Computed values

## the reaction Rh(MeCp)* + H* → Rh* + MeCpH* on Rh(100), MeCpH: 1-methylcyclopentadiene
harmonic transition-state theory on rev-vdW-DF2 results
remark: this method missed its lab check on barriers; the saddle is only one stage's, and another may be higher; the barrier may be far too high, as the path may not begin at the reactant's lowest pose; DFT didn't follow the whole path
lg(k_rev/s⁻¹) at 300 °C, site-normalised, unit coverages: 6.5

## SiH4* → SiH3* + H* step on an Ru(0001) slab with 3.1 Me-amd per nm² already adsorbed, 1.59 nm² cell, Me-amd: N,N'-dimethylacetamidinate
harmonic transition-state theory on r2SCAN+rVV10//rev-vdW-DF2 results
remark: the same calculation in rev-vdW-DF2 missed its lab check on clean surfaces' barriers
lg(k_rev/s⁻¹) at 300 °C, site-normalised, unit coverages: 6.6